1. GaN, Al$_\text{Ga}$–Zn$_\text{Ga}$ complex, charge 0, spin 1/2, about C1 symmetry, nucleus: Ga with 4 N at 1.93 to 1.96 Å, 1.95 Å from the atom with the most spin, the 2nd highest in isotropic coupling's size of 3 such: DD-PBE0 on HSE06 geometries e²qQ/h for ⁶⁹Ga 12.3 MHz, Voronoi spin population of the atom -0.005 electrons
2. beta-Ga$_2$O$_3$, Be$_\text{Ga}$–F$_\text{O}$ complex, charge +1, spin 1/2, on the Ga site with 4 O at a mean 1.84 Å and the O site with 3 Ga at a mean 1.91 Å, about C1 symmetry, nucleus: Ga with 4 O at 1.82 to 1.87 Å, 3.38 Å from the atom with the most spin: PBEsol on HSE06 geometries e²qQ/h for ⁶⁹Ga 20.6 MHz, Voronoi spin population of the atom -0.001 electrons